Calculated properties

Q: What does rev-vdW-DF2 give for Ta(CH3)* + H* → Ta* + CH4* on Al3Ta (110), Al-terminated surface (remark: the saddle is only one stage's, and another may be higher; DFT didn't follow the whole path)?
A: The Ta-C distance in the transition state (breaking bond) is 2.21 Å, the C-H distance in the transition state (forming bond) is 1.45 Å, the magnitude of the transition state's imaginary frequency (rigid slab) is 991 cm-1, the net Bader charge on the adsorbate in the transition state is -1.01 e and the zero-point correction to the forward barrier is 0.02 eV.